DFT results

Q: What does PBEsol give for Al7Ag2Ca3 (R-3m, no. 166) (r2SCAN structure)?
A: The resistivity–mean free path product for transport along a, constant-λ approximation is 13.0 ×10⁻¹⁶ Ω m², the ρ₀λ product along c (constant mean free path approximation) is 25.2 ×10⁻¹⁶ Ω m² and the resistivity × mean free path (constant MFP, based on direction-averaged conductivity) is 15.5 ×10⁻¹⁶ Ω m².

Task: estimate the r2SCAN+SOC result for ZnPt5P (P4/mmm, no. 123) (r2SCAN structure).
Answer: resistivity–mean free path product for transport along a, constant-λ approximation 15.5 ×10⁻¹⁶ Ω m², ρ₀λ product along c (constant mean free path approximation) 18.1 ×10⁻¹⁶ Ω m² and resistivity × mean free path (constant MFP, based on direction-averaged conductivity) 16.3 ×10⁻¹⁶ Ω m²